Formula, Space group, Case, Functional, Remark, Result, expt.
AuAgZn2, Fm-3m, "+2.4% biaxial strain in the (001) plane, other dimensions held", BLYP, -, "density of states within about 0.2 eV of the Fermi level 0.283 states/eV per atom; mean Fermi velocity 13.16 10⁵ m/s; energy relative to the unstrained cell 6.834 meV/atom; mean in-plane stress, positive in tension 2.830 GPa", -
BaDyMn2O6, Cmmm, -, PBE+U, -, volume 12.0 Å³/atom, -
MgSnO2, P4mm, -, PBE+D2, doubtful: it includes the strain energy of another functional's geometry, formation energy -1.79 eV/atom, -
Heusler TiNi2In, -, (001)-plane biaxial strain: -0.75%, r2SCAN meta-GGA, -, density 8.346 g/cm³; mean distance to the nearest neighbour 2.626 Å; shortest distance from In to its first shell of neighbours 2.626 Å; longest distance from In to its first shell of neighbours 2.626 Å; strain normal to the (001) plane 1.087 %, -
LaAgO3, R-3c, R-3c symmetry prior to optimization, LAK, doubtful: it includes the strain energy of another functional's geometry, formation energy -1.96 eV/atom, -
In2GaTe2Se, Immm, under 2 GPa pressure, PET-OMat-S (machine-learned potential), -, volume 26.7 Å³/atom, -
FeNbS4, P-6m2, -, GGA-PBEsol, -, density of states within about 0.2 eV of the Fermi level 0.689 states/eV per atom; spin polarisation near the Fermi level -17.83 %; largest spin moment on one atom 1.710 μB, -
Si2GeSn, R3m, +2.4% strain applied along the [1-100] axis, rVV10, without LO-TO splitting, highest zone-center phonon frequency 357 cm-1, -
Ba2TiSnO6, P4/mmm, (001)-plane biaxial strain: +0.5%, rigid-ion Morse (force field), -, volume 13.5 Å³/atom, -
BaSrIrO4, I4mm, (001)-plane biaxial strain: +2.4%, GGA-PBEsol, -, volume 14.7 Å³/atom, -
CdV2As2O10, Fdd2, -, r2SCAN meta-GGA, -, largest spin moment on one atom 1.070 μB, -
ScGa2AlO6, R3, -, MACE-MPA-0 (machine-learned potential), -, lowest optical phonon at the zone centre (negative if imaginary) 161.1 cm⁻¹, -
Fe, Im-3m, alternating spin-up and spin-down (110) planes, DFT-LDA, -, net magnetic moment 0.00 μB/atom, "Fe (bcc, Im-3m): saturation moment per atom = 2.2 μB (0 K)"
GeS, -, "two-dimensional crystal, in-plane εxx = εyy = +1.5%", HSE06@PBE, -, ionization energy 5.61 eV, -
GeSi3O8, Immm, +3% shear strain between [010] and [001], rigid-ion Morse (force field), -, energy relative to the unstrained cell 3.698 meV/atom; shear stress 4.577 GPa, -
β-PdCu, -, -, GGA-PBE, doubtful, density of states within about 0.2 eV of the Fermi level 0.684 states/eV per atom, -
SbNbO4, Cmmm, -, GGA-PBEsol, -, formation energy -1.98 eV/atom, -
Li3Ag3F5Br, P3m1, -, SevenNet-l3i5 (machine-learned potential), -, volume 13.5 Å³/atom, -
rock-salt CdTe, Fm-3m, -, RPBE, -, density of states within about 0.2 eV of the Fermi level 0.434 states/eV per atom; mean Fermi velocity 5.054 10⁵ m/s, -
BaTiO3, C2221, +0.5% strain applied along the [001] axis, PET-OMat-S (machine-learned potential), -, "energy relative to the unstrained cell 0.243 meV/atom; uniaxial stress, positive in tension 1.114 GPa", -
Hf3ZrO8, P-4m2, -, GGA-PBE, doubtful, hole mass (harmonic mean over directions) 1.264 m_e, -
Ag4CuNiSn2, P-4m2, -, TPSS, -, calculated band gap 0.00 eV, -
CuAgCl2, P-4m2, at 3 GPa, GGA-PBEsol, -, lattice constant a 3.591 Å; lattice constant c 6.254 Å; density 4.990 g/cm³; mean distance to the nearest neighbour 2.319 Å; shortest distance from Cl to its first shell of neighbours 2.252 Å; longest distance from Cl to its first shell of neighbours 2.519 Å, -
MgCdS2, P3m1, "-3% uniaxial strain along [11-20], other dimensions held", PBE0@PBE, -, calculated band gap 3.69 eV, -